formula & space group & system & theory & remark & energy of substitution [eV] \\
\hline
intermetallic Ni2In3 & P-3m1 & substitutional erbium on the indium site (11-fold site), substituted fraction x = 1/18 & MACE-MPA-0 (machine-learned potential) & - & -0.46 \\
TaNb$_{5}$C$_{6}$ & No. 155 & O$_\text{C}$ center (site 3 of 3), 1-in-12 replacement & DFT (PBEsol) & - & -2.47 \\
güggenite (MgCu$_{2}$O$_{3}$) & - & As$_\text{O}$ center (4-fold site), 1-in-24 replacement & SevenNet-l3i5 (machine-learned potential) & - & 4.76 \\
HfMn$_{2}$Ga$_{5}$ & No. 12 & Zr$_\text{Hf}$ center, 1-in-4 replacement & MACE-MPA-0 (machine-learned potential) & - & -0.52 \\
HfNb$_{2}$CN$_{2}$ & No. 107 & P$_\text{C}$ center, 1-in-5 replacement & r2SCAN+SOC & doubtful: it includes the strain energy of another functional's geometry & 1.66 \\
tetradymite-type Bi$_{2}$Te$_{2}$Se & No. 166 & Zr$_\text{Bi}$ center, 1-in-14 replacement & SG4 & doubtful: it includes the strain energy of another functional's geometry & -1.49 \\
palmierite-type Sr$_{3}$V$_{2}$O$_{8}$ & - & Al$_\text{V}$ center, 1-in-8 replacement & hybrid DFT (HSE06) & doubtful: two programs disagree under PBEsol & 5.66 \\
Ge13SiC2 & P1 & Pb substituting for Ge (site 2 of 13), 1 in 26 & PET-OMAD-S (machine-learned potential) & - & 0.56 \\
CuAu-ordered CuInS$_{2}$ & - & Ti$_\text{In}$ center, 1-in-8 replacement & DFT (PBEsol) & - & -1.15 \\
defect chalcopyrite ZnGa$_{2}$Se$_{4}$ & - & Cu$_\text{Zn}$ center, 1-in-5 replacement & PET-MAD-S 1.6 (machine-learned potential) & - & 1.42 \\
AgAuS$_{2}$ & No. 2 & Cd$_\text{Ag}$ center, 1-in-9 replacement & hybrid DFT (HSE06) & doubtful: it includes the strain energy of another functional's geometry & -0.22 \\
hR24-WB$_{3}$ & - & P$_\text{B}$ center, 1-in-24 replacement & DFT (r2SCAN) & - & 2.68 \\
Ga$_{2}$S$_{2}$Te & - & As$_\text{Te}$ center in a sheet, 1-in-12 replacement & rev-vdW-DF2 & doubtful: it includes the strain energy of another functional's geometry & 0.14 \\
Cd$_{6}$S$_{5}$Se & No. 115 & Zn$_\text{Cd}$ center (site 1 of 3), 1-in-12 replacement & DFT (PBEsol) & - & -0.29 \\
Be$_{2}$Hf & No. 191 & Nb$_\text{Hf}$ center, 1-in-12 replacement & PET-MAD-S 1.6 (machine-learned potential) & - & -0.05 \\
LiNbO3-type MgTiO3 & R3c & Ir substituting for Mg, 1 in 8 & DFT (PBEsol) & - & 6.74 \\
HfSnS$_{4}$ & No. 12 & Ti$_\text{Sn}$ center, 1-in-6 replacement & r2SCAN+D3(BJ)-ATM & - & -3.04 \\
Co2Pd9Au & P4/mmm & Mn substituting for Co, 1 in 8 & DFT (r2SCAN) & doubtful: it includes the strain energy of another functional's geometry & -1.65 \\
ZrSn4S7Se3 & P3m1 & As substituting for Se (site 1 of 3), 1 in 9 & rVV10 & - & 1.47 \\
La2Ru2CGe2 & C2/m & P substituting for C, 1 in 4 & DFT (r2SCAN) & - & -1.24 \\
NbW3S6Se2 & Imm2 & As substituting for Se, 1 in 4 & r2SCAN+D3(BJ)-ATM+SOC & doubtful: it includes the strain energy of another functional's geometry & 1.64 \\
Cr$_{3}$N$_{2}$ & No. 12 & O$_\text{N}$ center (site 2 of 3), 1-in-18 replacement & DFT (PBEsol) & - & -0.57 \\
K$_{2}$AgSb & No. 63 & Zn$_\text{Ag}$ center, 1-in-8 replacement & r2SCAN+D4 & doubtful & 0.82 \\
Ni6Zn2N & P4/mmm & In substituting for Zn, 1 in 8 & vdW-DF3-opt1 & doubtful: it includes the strain energy of another functional's geometry & 0.37 \\